Within HSE06 hybrid DFT, Se replacing C (Se$_{\mathrm{C}}$) in 4H-SiC (energetically preferred configuration in each charge state) (remark: not checked against measurements) is found to have a relaxation volume in charge state +1 with the Fermi level at the valence band maximum of 13.8 Å3, a relaxation volume for q = +1, E$_F$ at the CBM of 14.2 Å3, a dE_f/dε_∥ ((001) biaxial strain, tension positive, charge state +1, E$_F$ = E$_{VBM}$) of -405 meV/%, a strain derivative of the defect formation energy for uniaxial stress along [100] (tensile strain positive), charge state +1, E$_F$ at the VBM, minimum over defect orientations of -165 meV/% and a formation energy change per unit tensile strain under [100] uniaxial stress, highest value over orientations, q = +1, E$_F$ at the valence band maximum of -151 meV/%.
Within r2SCAN meta-GGA, a C–H defect pair (C$_{\mathrm{B}}$–H$_{\mathrm{i}}$) in c-BN (energetically preferred configuration in each charge state) (remark: not checked against measurements) is found to have a relaxation volume in charge state +1 with the Fermi level at the valence band maximum of 4.3 Å3, a relaxation volume for q = +1, E$_F$ at the CBM of 4.9 Å3, a dE_f/dε_∥ ((001) biaxial strain, tension positive, charge state +1, E$_F$ = E$_{VBM}$) of -166 meV/%, a strain derivative of the defect formation energy for uniaxial stress along [110] (tensile strain positive), charge state +1, E$_F$ at the VBM, minimum over defect orientations of -183 meV/% and a formation energy change per unit tensile strain under [110] uniaxial stress, highest value over orientations, q = +1, E$_F$ at the valence band maximum of 16 meV/%.
Substitutional O (O_Si) in the off-centre configuration in orthorhombic ZrSi$_2$ (space group Cmcm) (Si 4c site with nearest-neighbor Si at 2.39 Å) was studied in r2SCAN meta-GGA, where its Ω$_{rel}$ (supercell size: 216 sites) equals 0.7 Å3, its shortest defect–Si distance equals 1.73 Å, its off-center displacement of the O defect atom equals 0.88 Å and its Bader net charge of the oxygen atom forming the defect equals -1.53 e.
Within HSE06 hybrid DFT, a Ga–vacancy defect pair (Ga$_{\mathrm{Hf}}$–Va$_{\mathrm{O}}$) in monoclinic ordered Hf$_{0.5}$Zr$_{0.5}$O$_2$ (space group Pc) (chemically ordered alloy, most stable configuration at every charge state) (remark: not checked against measurements) is found to have a relaxation volume in charge state +1 with the Fermi level at the valence band maximum of -3.1 Å3, a relaxation volume for q = +1, E$_F$ at the CBM of -1.4 Å3, a dE_f/dε_∥ ((001) biaxial strain, tension positive, charge state +1, E$_F$ = E$_{VBM}$) of 91 meV/% and a dE^f/dε under [100] uniaxial tension, charge state +1, E$_F$ = E$_V$ of 18 meV/%.
A Cu–H defect pair (Cu$_{\mathrm{Zn}}$–H$_{\mathrm{i}}$) in ZnO (energetically preferred configuration in each charge state) was studied in r2SCAN meta-GGA (remark: not checked against measurements), where its V$_{rel}$ (q = 0) equals 6.2 Å3, its formation energy sensitivity to equibiaxial tensile strain in the (001) plane for the defect with charge 0, ∂E$_{form}$/∂ε equals -103 meV/%, its lowest slope of formation energy vs. tensile strain among defect orientations, uniaxial stress along [100], charge 0 equals -30 meV/% and its maximum ∂E$_{form}$/∂ε over orientations, uniaxial tension along [100] with lateral relaxation, charge state 0 equals -20 meV/%.
Mg on Rh's site in Rh (space group Fm-3m) was studied in r2SCAN meta-GGA, where its Ω$_{rel}$ (supercell size: 216 sites) equals 1.7 Å3, its shortest defect–Rh distance equals 2.70 Å and its Bader net charge of the magnesium atom forming the defect equals 1.62 e.
The O self-interstitial (O$_{\mathrm{i}}$) in bixbyite In$_2$O$_3$ (space group Ia$\bar{3}$) (energetically preferred configuration in each charge state) was studied in DD-r2SCAN (remark: not checked against measurements), where its relaxation volume in charge state +1 with the Fermi level at the valence band maximum equals 9.3 Å3 and its relaxation volume for q = +1, E$_F$ at the CBM equals 15.0 Å3.
The Si self-interstitial (Si$_{\mathrm{i}}$) in orthorhombic TiSi$_2$ (space group Cmcm) (interstitial void site, not a split interstitial, lowest-energy configuration found) was studied in r2SCAN meta-GGA, where its Ω$_{rel}$ (supercell size: 108 sites) equals 19.1 Å3.
The Al self-interstitial (Al$_{\mathrm{i}}$) in tetragonal Al$_3$Zr (space group I4/mmm) (two Al atoms sharing one Al site, pair axis roughly ∥ ⟨001⟩, ZrAl3 prototype (tI16)) was studied in r2SCAN meta-GGA, where its Ω$_{rel}$ (supercell size: 128 sites) equals 19.5 Å3.
Interstitial P in hexagonal La2O3 (space group P-3m1) (in the lowest form on its migration path) was studied in HSE06 hybrid DFT (remark: not checked against measurements), where its relaxation volume in charge state -1 with the Fermi level at the valence band maximum equals 29.6 Å3 and its relaxation volume for q = -1, E$_F$ at the CBM equals 28.8 Å3.
A Sc substitutional (Sc$_{\mathrm{Si}}$) in Si (energetically preferred configuration in each charge state) was studied in DD-r2SCAN, where its relaxation volume in charge state +1 with the Fermi level at the valence band maximum equals 5.1 Å3, its relaxation volume for q = +1, E$_F$ at the CBM equals 2.4 Å3, its dE_f/dε_∥ ((001) biaxial strain, tension positive, charge state +1, E$_F$ = E$_{VBM}$) equals -40 meV/%, its strain derivative of the defect formation energy for uniaxial stress along [110] (tensile strain positive), charge state +1, E$_F$ at the VBM, minimum over defect orientations equals -90 meV/% and its formation energy change per unit tensile strain under [110] uniaxial stress, highest value over orientations, q = +1, E$_F$ at the valence band maximum equals 53 meV/%.
The C self-interstitial (C$_{\mathrm{i}}$) in cubic C (space group Fd$\bar{3}$m) (energetically preferred configuration in each charge state) was studied in DD-r2SCAN, where its relaxation volume in charge state +1 with the Fermi level at the valence band maximum equals 10.4 Å3, its relaxation volume for q = +1, E$_F$ at the CBM equals 11.3 Å3, its lowest (most negative or least positive) strain derivative of the formation energy among defect orientations, (001) biaxial tension, charge state +1, Fermi level at the valence band maximum equals -799 meV/%, its maximum dE_f/dε over defect orientations for biaxial tensile strain in the (001) plane, q = +1, E$_F$ at the VBM equals -235 meV/%, its strain derivative of the defect formation energy for uniaxial stress along [110] (tensile strain positive), charge state +1, E$_F$ at the VBM, minimum over defect orientations equals -395 meV/% and its formation energy change per unit tensile strain under [110] uniaxial stress, highest value over orientations, q = +1, E$_F$ at the valence band maximum equals -117 meV/%.